Within the learned potential PET-MAD (on structures that it relaxed and DFT didn't), Ag$_2$BeCl$_4$ in Fd-3m (ion: Ag, by: vacancy) is found to have an E$_m$ for Ag vacancy migration (ML potential) of 0.16 eV and a MLIP migration energy for three-dimensional vacancy-mediated Ag diffusion of 0.16 eV.